B3LYP-D4/C-PCM gives the second transition state in the aqueous cleavage of the Si-Si bond of SiH-Si at a corner of a ten-atom cage cut from silicon and capped with H, as on a (111) face (a cluster model of silicon) by HF2⁻ (3 further explicit waters, etchant at 1 mol/L, associative path; at this point: Si-Si breaks and H transfer) a Si-Si distance (bond to the leaving group) of 3.540 Å and a magnitude of the imaginary frequency of 96 cm-1.
B3LYP-D4/C-PCM gives the first transition state in the aqueous oxidation of the Si-Si bond of SiH2-Si on an edge of a ten-atom cage cut from silicon and capped with H, as on a (100) face (a cluster model of silicon) by HO2⁻ (3 further explicit waters, etchant at 1 mol/L, multistep oxidation; at this point: Si-O forms) a Si-Si distance (bond to the leaving group) of 2.389 Å, a magnitude of the imaginary frequency of 78 cm-1, a Si-O distance (forming bond) of 2.495 Å and an angle between the forming bond and the bond to the leaving group of 174 degrees.
B3LYP-D4/C-PCM predicts that the first transition state in the aqueous cleavage of the Si-Si bond of SiH(OH)-SiH2 in the ring SiH(OH)(SiH2)3 (a cluster model of amorphous silicon) by HF (3 further explicit waters, etchant at 1 mol/L, associative path; at this point: Si-F forms and H transfer) has a Si-Si distance (bond to the leaving group) of 2.423 Å, a magnitude of the imaginary frequency of 203 cm-1, a Si-F distance (forming bond) of 2.223 Å and an angle between the forming bond and the bond to the leaving group of 172 degrees.
B3LYP-D4/C-PCM predicts that the second transition state in the aqueous cleavage of the Si-Si bond of SiH(OSiH3)2-SiH3 (a cluster model of silicon's native oxide) by HF (3 further explicit waters, etchant at 1 mol/L, associative path; at this point: Si-Si breaks) has a Si-Si distance (bond to the leaving group) of 2.860 Å and a magnitude of the imaginary frequency of 72 cm-1.
B3LYP-D4/C-PCM gives the first transition state in the aqueous cleavage of the Si-Si bond of SiF-Si across the dimer of a nine-atom cage cut from Si(100) and capped with H (a cluster model of silicon) by OH⁻ (3 further explicit waters, etchant at 1 mol/L, associative path; at this point: Si-O forms and H transfer) a Si-Si distance (bond to the leaving group) of 2.364 Å, a magnitude of the imaginary frequency of 834 cm-1, a Si-O distance (forming bond) of 2.929 Å and an angle between the forming bond and the bond to the leaving group of 72 degrees.
B3LYP-D4/C-PCM predicts that the transition state in the aqueous oxidation of the Si-Si bond of Si(SiH3)2(OH)-SiH3 (a cluster model of silicon) by H2O2 (no further explicit waters, etchant at 1 mol/L, one-step oxidation; at this point: 2 Si-O bonds form, Si-Si breaks, O-O breaks and H transfer) (remark: a closed shell was kept, though an open one is lower) has a Si-Si distance (bond to the leaving group) of 2.484 Å, a magnitude of the imaginary frequency of 529 cm-1, a Si-O distance (forming bond) of 1.979 Å and an angle between the forming bond and the bond to the leaving group of 68 degrees.
B3LYP-D4/C-PCM predicts that the first transition state in the aqueous cleavage of the Si-Si bond of Si(OH)3-SiH3 (a cluster model of silicon) by HF with HCl (3 further explicit waters, etchant at 1 mol/L, its parts already together, associative path; at this point: Si-F forms and H transfer) has a Si-Si distance (bond to the leaving group) of 2.329 Å, a magnitude of the imaginary frequency of 198 cm-1, a Si-F distance (forming bond) of 2.211 Å and an angle between the forming bond and the bond to the leaving group of 75 degrees.
B3LYP-D4/C-PCM predicts that the intermediate in the aqueous oxidation of the Si-Si bond of Si(GeH3)2(OH)-SiH3 (a cluster model of SiGe) by peracetic acid (3 further explicit waters, etchant at 1 mol/L, multistep oxidation; at this point: adduct) has a Si-Si distance (bond to the leaving group) of 2.356 Å.
B3LYP-D4/C-PCM predicts that the first intermediate in the aqueous cleavage of the Si-Si bond of Si(GeH3)2(OH)-SiH3 (a cluster model of SiGe) by HF2⁻ (3 further explicit waters, etchant at 1 mol/L, associative path; at this point: adduct) has a Si-Si distance (bond to the leaving group) of 2.349 Å, a Si-F distance (new bond) of 1.815 Å and an angle between the new bond and the bond to the leaving group of 87 degrees.
B3LYP-D4/C-PCM gives the intermediate in the aqueous oxidation of the Si-Si bond of Si(OH)F-Si on an edge of a ten-atom cage cut from silicon and capped with H, as on a (100) face (a cluster model of silicon) by H2O2 (3 further explicit waters, etchant at 1 mol/L, multistep oxidation; at this point: adduct) a Si-Si distance (bond to the leaving group) of 2.372 Å.
B3LYP-D4/C-PCM predicts that the third transition state in the aqueous cleavage of the Si-Si bond of Si(OSiH3)2(SiH3)-SiH3 (a cluster model of silicon under its native oxide) by F⁻ (3 further explicit waters, etchant at 1 mol/L, associative path; at this point: H transfer) has a Si-Si distance (bond to the leaving group) of 3.940 Å and a magnitude of the imaginary frequency of 1339 cm-1.
B3LYP-D4/C-PCM gives the second transition state in the aqueous oxidation of the Si-Si bond of Si(OSiH3)2(SiH3)-SiH3 (a cluster model of silicon under its native oxide) by HO2⁻ (3 further explicit waters, etchant at 1 mol/L, multistep oxidation; at this point: Si-O forms, Si-Si breaks and O-O breaks) a Si-Si distance (bond to the leaving group) of 2.508 Å and a magnitude of the imaginary frequency of 373 cm-1.
ωB97X-D3(BJ) gives the addition channel of the gas-phase WO₂Cl₂ + Si₂H₆ reaction leading to WO(SiH₃O)(SiH₃)Cl₂ a Si-Si distance (broken bond, in the product) of 3.61 Å, a Si-Si Mayer bond order (broken bond, in the product) of 0.00, a W-Si distance (new bond in the product) of 2.56 Å, a W-Si Mayer bond order (new bond in the product) of 0.92, a Si-O distance (new bond in the product) of 1.67 Å and a Si-O Mayer bond order (new bond in the product) of 0.95.
B3LYP-D4/C-PCM predicts that the first intermediate in the aqueous cleavage of the Si-Si bond of Si(OH)3-SiH3 (a cluster model of silicon) by HF2⁻ with NH4⁺ (3 further explicit waters, etchant at 1 mol/L, its parts already together, associative path; at this point: adduct) has a Si-Si distance (bond to the leaving group) of 2.357 Å, a Si-F distance (new bond) of 1.776 Å and an angle between the new bond and the bond to the leaving group of 87 degrees.
B3LYP-D4/C-PCM predicts that the first intermediate in the aqueous cleavage of the Si-Si bond of Si(OSiH3)(SiH3)(OH)-SiH3 (a cluster model of silicon with oxygen) by HF2⁻ (3 further explicit waters, etchant at 1 mol/L, associative path; at this point: adduct) has a Si-Si distance (bond to the leaving group) of 2.350 Å, a Si-F distance (new bond) of 1.979 Å and an angle between the new bond and the bond to the leaving group of 81 degrees.
B3LYP-D4/C-PCM predicts that the first transition state in the aqueous cleavage of the Si-Si bond of SiH2(OH)-SiH3 (a cluster model of silicon) by HF (3 further explicit waters, etchant at 1 mol/L, associative path; at this point: Si-F forms and 2 H transfers) has a Si-Si distance (bond to the leaving group) of 2.356 Å, a magnitude of the imaginary frequency of 572 cm-1, a Si-F distance (forming bond) of 1.968 Å and an angle between the forming bond and the bond to the leaving group of 83 degrees.